- tetragonal Ru<sub>2</sub>Al<sub>3</sub> [I4/mmm, no. 139], Si<sub>Ru</sub> defect: r²SCAN magnetic moment on the Si atom 0 μB, V<sub>rel</sub> 2.6 Å³, shortest Si-Al interatomic distance 2.64 angstrom, shortest Si-Ru interatomic distance 2.64 angstrom